First-principles data

- GaBP2 (P3m1): PET-OMAD-S (machine-learned potential) volume per atom 16 Å3/atom